Computed values

Formula, Space group, System, Method, Remark, Surface energy [J/m2]
rhombohedral BaAg2Ga(0001) surface, "R-3m, rhombohedral", -, r²SCAN, -, 0.69
monoclinic Fe3Ni3B2(11-1) surface, "P2_1, monoclinic", -, r²SCAN, -, 2.48
orthorhombic Ti2Be2Ga(010) surface, "Cmmm, orthorhombic", -, r²SCAN, -, 2.15
rhombohedral ErSiO(01-12) surface, "R-3m, rhombohedral", -, r²SCAN, -, 1.20
elpasolite-type (NH4)2NaInF6(210) surface, -, -, r²SCAN, -, 0.38
La2FeGaO6, P21/c, (111) surface, r²SCAN+U, -, 1.15
BaCa2Ti2O7, I4/mmm, (001) surface, r²SCAN, -, 0.94
B20 iron monosilicide(201) surface, -, -, r²SCAN, -, 2.13
orthorhombic NbNi2B2(101) surface, "Pmmn, orthorhombic", -, r²SCAN, -, 2.60
NiZnAl4, I41/amd, "(111) surface, no spin", r²SCAN, -, 1.44
Li2AgSn, F-43m, (331) surface, r²SCAN, -, 0.75
hexagonal Hf5CuPb3(0001) surface, "P6_3/mcm, hexagonal", -, r²SCAN, -, 1.44
cubic Ti6Fe7Al16(311) surface, "Fm-3m, cubic", -, r²SCAN, -, 2.02
triclinic La8RuV7O32(-111) surface, "P1, triclinic", -, r²SCAN, -, 0.56
monazite-type strontium selenate(001) surface, -, -, r²SCAN, -, 0.42
LaNi3Cu2, P6/mmm, "(10-11) surface, no spin", GGA-PBEsol, -, 1.87
cubic perovskite cesium cadmium bromide(210) surface, "Pm-3m, cubic", -, r²SCAN+rVV10, -, 0.29
beta-arsenic telluride(0001) surface, "R-3m, rhombohedral", -, r²SCAN+D4, -, 0.15
Ir32PdIn15B32, C2/m, (110) surface, r²SCAN, -, 1.40
trigonal barium zincate(02-21) surface, "P3_121, trigonal", -, r²SCAN, -, 0.91
tetragonal SrBe8Cd7Si16As32(211) surface, "I-4, tetragonal", -, r²SCAN, perhaps lowered by a distortion, 0.68
trigonal Li3Ni4Ga2(0001) surface, "P-3m1, trigonal", without spin polarization, r²SCAN, -, 0.77
rhombohedral Sr9Ca17ZnO27(01-12) surface, "R3m, rhombohedral", -, r²SCAN, -, 0.66
Mg3Al9O15N, Pm, (110) surface, r²SCAN, -, 1.67
gamma-In2Se3, P61, (11-20) surface, r²SCAN+rVV10, -, 0.49
rock-salt CdTe, Fm-3m, (331) surface, r²SCAN+rVV10, -, 0.42
monoclinic Ag8Sn3WTe4S8(010) surface, "Cm, monoclinic", -, r²SCAN+rVV10, -, 0.66
tetragonal KLi2BN2(100) surface, "I4/mmm, tetragonal", -, r²SCAN, -, 0.65
orthorhombic Ti2AlGe3(113) surface, "Amm2, orthorhombic", -, r²SCAN, -, 1.38
CsCl-type MgRh, Pm-3m, (110) surface, r²SCAN, -, 1.71
hexagonal CaCu5(11-21) surface, "P6/mmm, hexagonal", -, r²SCAN, -, 1.31
monoclinic Ba7Cr(O2)8(100) surface, "Cm, monoclinic", -, r²SCAN, perhaps lowered by a distortion, 0.19